DFT results

crystal  space group  case  method  remark  result
Ta15W  Pm-3m  -  rev-vdW-DF2  -  near-Fermi-level density of states (DOS, window half-width ≈ 0.4 eV) 1.253 states/eV per atom
A15 Mo₃Ge  -  substitutional Cu impurity at the Ge site (Cu_Ge), 1 in 8  HSE06  -  near-Fermi-level density of states (DOS, window half-width ≈ 0.4 eV) 0.391 states/eV per atom
Mo3S3I  R-3  neutral I vacancy, 28-atom cell  PBEsol  -  near-Fermi-level density of states (DOS, window half-width ≈ 0.4 eV) 0.541 states/eV per atom
SnNi₂Sb  P6̄m2  neutral vacant Ni site (Va_Ni), 32-atom cell  PBEsol  -  near-Fermi-level density of states (DOS, window half-width ≈ 0.4 eV) 0.496 states/eV per atom
Sn₂Rh  Fm3̄m  substitutional Al impurity at the Sn site (Al_Sn), 1 in 16  r2SCAN  -  near-Fermi-level density of states (DOS, window half-width ≈ 0.4 eV) 0.397 states/eV per atom
Al₆PtBa  P4/mmm  neutral H in an interstitial position (Hᵢ), 32-atom cell  SCAN  -  near-Fermi-level density of states (DOS, window half-width ≈ 0.4 eV) 0.284 states/eV per atom
MnCrVTi  F4̄3m  neutral vacant Ti site (Va_Ti), 32-atom cell  r2SCAN  -  near-Fermi-level density of states (DOS, window half-width ≈ 0.4 eV) 1.095 states/eV per atom
MgTiCu4  P4/mmm  neutral Mg-on-Ti antisite, 24-atom cell  r2SCAN  -  near-Fermi-level density of states (DOS, window half-width ≈ 0.4 eV) 0.451 states/eV per atom; degree of spin polarisation around EF 9.12 %; maximum spin magnetic moment on a single atom 0.518 Bohr magnetons
V₁₆SiC₄  C2/m  neutral vacant vanadium site (Va_V) (site 2 of 6), 42-atom cell  r2SCAN+D3(BJ)-ATM  -  near-Fermi-level density of states (DOS, window half-width ≈ 0.4 eV) 0.773 states/eV per atom
PtLa₂Ge₃  Pmm2  substitutional Ca impurity at the La site (Ca_La) (next to 8 Ge and 4 Pt), 1 in 8  r2SCAN+SOC  -  near-Fermi-level density of states (DOS, window half-width ≈ 0.4 eV) 0.396 states/eV per atom
Al₈Ni₃  C2/m  neutral vacant Ni site (Va_Ni) (next to 12 Al), 33-atom cell  LDA  -  near-Fermi-level density of states (DOS, window half-width ≈ 0.4 eV) 0.466 states/eV per atom
Co₄HfGe₆  I4̄2m  -  vdW-DF-cx  -  near-Fermi-level density of states (DOS, window half-width ≈ 0.4 eV) 0.518 states/eV per atom
Bi₃Se₃O  P6₃/m  -  HISS  doubtful  near-Fermi-level density of states (DOS, window half-width ≈ 0.4 eV) 0.257 states/eV per atom
SnNi₄Sr₂Sb₃  P4̄m2  -  r2SCAN-L  -  near-Fermi-level density of states (DOS, window half-width ≈ 0.4 eV) 0.597 states/eV per atom
cobalt distannide (CoSn₂)  I4/mcm  substitutional As impurity at the Co site (As_Co), 1 in 8  r2SCAN  -  near-Fermi-level density of states (DOS, window half-width ≈ 0.4 eV) 0.537 states/eV per atom
CuPd₄Sr₂Ge₃  C222  -  r2SCAN  -  near-Fermi-level density of states (DOS, window half-width ≈ 0.4 eV) 0.496 states/eV per atom
permingeatite (Cu₃SbSe₄)  -  substitutional Re impurity at the Cu site (Re_Cu) (site 2 of 2), 1 in 12  optB88-vdW  -  near-Fermi-level density of states (DOS, window half-width ≈ 0.4 eV) 0.422 states/eV per atom
Ga₇PdY₂  C222  substitutional Hf impurity at the Y site (Hf_Y), 1 in 6  r2SCAN+rVV10+SOC  -  near-Fermi-level density of states (DOS, window half-width ≈ 0.4 eV) 0.305 states/eV per atom
WTa₄Te₁₀  Cm  neutral vacant Ta site (Va_Ta) (site 4 of 4), 45-atom cell  HSE06  -  near-Fermi-level density of states (DOS, window half-width ≈ 0.4 eV) 0.502 states/eV per atom
GaV₂C MAX phase  -  substitutional Si impurity at the Ga site (Si_Ga), 1 in 8  PBEsol  -  near-Fermi-level density of states (DOS, window half-width ≈ 0.4 eV) 0.563 states/eV per atom
BaMg9Al3  P-1  neutral Al vacancy (next to 10 Mg), 26-atom cell  HSE06  -  near-Fermi-level density of states (DOS, window half-width ≈ 0.4 eV) 0.349 states/eV per atom
La3Y3ScSe8  R-3m  neutral Y-on-La antisite, 30-atom cell  HSEsol  -  near-Fermi-level density of states (DOS, window half-width ≈ 0.4 eV) 0.410 states/eV per atom
Ag₄GeSb₃Te₈  R3̄m  substitutional P impurity at the Te site (P_Te) (next to 3 Ag and 3 Sb), 1 in 16  r2SCAN  -  near-Fermi-level density of states (DOS, window half-width ≈ 0.4 eV) 0.291 states/eV per atom
La2Rh3Au  R-3m  Ag substituting for Rh, 1 in 12  PBEsol  -  near-Fermi-level density of states (DOS, window half-width ≈ 0.4 eV) 0.655 states/eV per atom